* wurtzite Al0.75Sc0.25N with Y on 8.33% of the cation sites, (0001) film at +2% biaxial strain, one quasi-random Al32Sc12Y4N48 cell: r2SCAN+rVV10 density 3.525 g/cm³, effective polar phonon frequency (perpendicular to c) 571 cm-1, effective polar phonon frequency (along c) 442 cm-1
* amorphous SiO2 with 4.1 OH/nm², band of the O-H stretch of hydrogen-bonded OH bonded to Si (the lower in wavenumber of 2 such; one mode per cell) at the reacting site before the step O-H* + Hf(NEtMe)4 → O-Hf(NEtMe)3* + HNEtMe, slab model with a cell area of 1.5 nm²: DFT-PBEsol (remark: such values missed their lab check in r2SCAN+rVV10; one small patch, and a learned potential made the glass) harmonic wavenumber 3166 cm-1
* monoclinic zirconium oxide, vacant Zr site (VZr), net magnetization 1 μB (q = -1), 0 μB (q = -2), metastable geometry for q = -1: DD-r2SCAN (remark: one charge is never the lowest (negative U); the host also self-traps holes; from an extrapolated curve; such barriers missed their lab check, and real ones can be far lower) classical capture barrier from the configuration-coordinate curves (hole capture at charge -2) 0.15 eV
* amorphous oxide with a metal composition of In:Ga:Zn = 1:4:1, H atom (neighbours Zn at 1.74 Å (which has 4 O), Zn at 1.76 Å (4 O); nearest O at 2.28 and 2.42 Å) with the most spin in its sphere at interstitial H (charge 0; as H on metal; nearest metals Zn at 1.7 Å, Zn at 1.8 Å, Ga at 2.9 Å, Ga at 3.0 Å and In at 3.1 Å): DFT-r2SCAN (remark: a learned potential made the glass; the structure isn't a minimum in HSE06; this form is never the stable one in HSE06) isotropic ¹H hyperfine coupling 767 MHz, principal ¹H hyperfine value (smallest in size) 765 MHz, principal ¹H hyperfine value (middle in size) 767 MHz, principal ¹H hyperfine value (largest in size) 768 MHz
* Ru(0001) slab, initially bare, with N surface coverage of 7.9 atoms per square nanometre, in-plane supercell area: 0.76 nm2: r2SCAN+rVV10 (remark: from a provisional projection) mean ICOHP of the intact back bonds to Ru before the modification (surface Ru bonded to 1 N of the added atoms) -1.57 eV, mean ICOHP of the intact back bonds to Ru after the modification (surface Ru bonded to 1 N of the added atoms) -1.40 eV
* C (space group Fd-3m), Cu on C's site, charge -1, spin 1, about C2v symmetry, nucleus: Cu with 8 C at 1.76 to 2.49 Å, part of the defect and with the most spin: PBEsol on HSE06 geometries net spin on the atom (in its Voronoi cell) 0.551 electrons
* amorphous InGaZnO4 cooled from the melt at 270 K/ps, O atom (neighbours Ga at 1.86 Å (which has 4 O), Zn at 1.92 Å (4 O), In at 2.22 Å (4 O); 2.57 Å from the defect) at an O vacancy holding one H (charge 0; as H on metal; the missing O was bonded to 2 In and 2 Zn; nearest metals Zn at 1.7 Å, Zn at 1.7 Å, In at 2.7 Å, Ga at 3.0 Å and In at 3.2 Å): DFT-r2SCAN (remark: a learned potential made the glass; the structure isn't a minimum in HSE06; it may ionize in a larger cell; this form is never the stable one in HSE06) net s spin on the atom (in its PAW sphere) 0.006 electrons, net p spin on the atom (in its PAW sphere) 0.066 electrons
* reaction C2H4* + O* → CH2CH* + OH* on the Ir(111) surface: RPBE//rev-vdW-DF2 activation barrier from the separately adsorbed reactants 1.34 eV
* amorphous In-Ga-Zn oxide (In:Ga:Zn = 1:1:2), O atom (bonded to 2 In and 2 Zn; 3.86 Å from the defect) at an O vacancy (charge 0; the missing O was bonded to 2 In and 1 Ga; nearest metals In at 2.0 Å, In at 2.4 Å, Ga at 2.6 Å, Zn at 3.1 Å and In at 3.8 Å): LAK on r2SCAN geometries (remark: such values missed their lab check; a learned potential made the glass) quadrupole coupling C_Q of ¹⁷O 2.85 MHz
* gaseous AlMe2(SiH3)⁻, doublet, anion of: dimethyl(silyl)aluminium: ωB97X-D3(BJ) zero-point energy 2.559 eV
* gaseous ZnEt2(PMe3), name: diethyl(trimethylphosphine)zinc: B2GP-PLYP-D3(BJ)//ωB97X-D3(BJ) (remark: not checked against measurements) vertical ionization energy 7.62 eV, adiabatic ionization energy 6.65 eV
* gas-phase reaction Hf(CH3O)(MeCp)2(CH3) → Hf(cyclo[C(CH2)CHCHCHCH])(MeCp)(CH3) + CH3OH: transition-state theory on r2SCAN-D4//PBE0-D3(BJ) with Lindemann falloff (remark: the same calculation in ωB97M-V missed its lab check on main-group rates; the saddle lies below the separated products) log10 of the rate constant in s⁻¹ (300 °C, in 100 Pa of N2) -5.2
* gaseous AsO2H, name: hydridodioxoarsenic: ωB97X-D3(BJ) zero-point energy 0.375 eV
* reaction Ni(CH2CHCH2)(Cp)* → Ni(Cp)* + CH2CHCH2* on Ni/Si-terminated NiSi(111): optB88-vdW//rev-vdW-DF2 (remark: the same calculation in rev-vdW-DF2 missed its lab check) activation barrier from the adsorbed reactant 0.48 eV, energy of the transition state relative to the gas-phase reactant -1.56 eV
* ZrCl4 adsorbed on a bare Cu2O(111) slab, adsorbed without dissociation, 0.81/nm²: r2SCAN+rVV10 (remark: not checked against measurements; partly dissociated, with a bond stretched by over 18%; the gap nearly closes, so it's sensitive to the cell and method; a bond of the surface opens) adsorption energy (negative if bound) -3.94 eV
* W_N (inner site) in free-standing monolayer WSi2N4: dielectric-dependent range-separated hybrid r2SCAN most stable charge with Fermi level in mid gap 0.00 e, highest stable charge 1 e, lowest stable charge -1 e
* hydrogenated a-SiCN containing 39 atom % H (Si36N22C28H54 supercell), reaction Si-N + CH3OH → Si-OCH3 + H-N of one molecule with one Si-N bond, one typical site with d(Si–N) = 1.76 Å, CN(attacked Si) = 4 N, CN(leaving N) = 1 H + 2 Si, angles at N = 112° and 113° to this bond: r2SCAN+rVV10 (remark: barely checked against measurements; the glass is a bond-switching model; probably about 0.2 eV too low, to judge by coupled cluster on molecules; the highest of 2 saddles) transition-state energy (relative to the free gas and the empty glass) 2.28 eV, activation barrier (from the molecule's lowest state beside the bond) 2.95 eV
* aluminium arsenide (space group F-43m), extrinsic stacking fault on (111): DFT-r2SCAN (remark: not checked against measurements) fault energy 24.5 mJ/m², fault energy before relaxation 25.4 mJ/m²
* ligand transfer from Al(CH3CH(CH2)CH3)3Br* to TiBr3* giving Al(CH3CH(CH2)CH3)2Br* and Ti(CH3CH(CH2)CH3)Br3* on Al-terminated Al3Ti(110): rev-vdW-DF2 (remark: this method puts whole depositions too far uphill; the program warned about an electronic state) reaction energy (each species adsorbed separately) -0.44 eV
* perovskite SrTiO3 with 1 Zn substituting for Ti and 1 O vacancy per 4 formula units, most favorable arrangement found, cell and ions relaxed, space group Cm (No. 8), referred to pseudo-cubic axes a ≤ b ≤ c: r2SCAN+rVV10 (remark: this method missed its lab check; the cell is polar, so this may be a frozen ferroelectric's response; its symmetry isn't settled; omits the quantum motion that keeps real SrTiO3 non-polar) soft-mode frequency along a 90 cm-1, soft-mode frequency along b 82 cm-1, soft-mode frequency along c 78 cm-1, soft-mode share of the ionic permittivity along a 0.24, soft-mode share of the ionic permittivity along b 0.30, soft-mode share of the ionic permittivity along c 0.88
* gas-phase dissociation GaH2(OMe)⁺ → GaH(OMe)⁺ + H: ωB97M-V//ωB97X-D3(BJ) (remark: not checked against measurements) dissociation energy at 0 K 1.07 eV
* clean InAs(110) surface, reaction Al (adatom) + In (top layer) → Al (top layer) + In (adatom) (an adatom's exchange into the top layer), 1.57 nm² simulation cell: r2SCAN+rVV10 (remark: its electronic state is in doubt) zero-point correction to the activation barrier -0.01 eV, zero-point correction to the reaction energy 0.01 eV
* the gas-phase dissociative electron attachment e⁻ + MoO2HCl → Mo(O)HCl⁻ + O: PBE0-D3(BJ)//ωB97X-D3(BJ) (remark: not checked against measurements) thermochemical threshold energy at 0 K 4.49 eV
* gas-phase dissociative ionization e⁻ + Ru(dmbd)(CO)3 → Ru(dmbd)(CO)2 + CO⁺ + 2 e⁻, dmbd: 2,3-dimethylbutadiene: r2SCAN-D4//ωB97X-D3(BJ) (remark: not checked against measurements) thermochemical threshold energy at 0 K 15.73 eV